Y5PdGe2 [Cmcm] | DFT-r2SCAN | net spin moment 0.00 Bohr magnetons per atom